Simulation summary

- KGdS2 in R-3m, (10-14) surface: r2SCAN meta-GGA ionization potential (IP) 4.97 eV
- Ti5AgSn3 in P63/mcm, (11-22) surface: r2SCAN+rVV10 surface energy 1.61 J m⁻²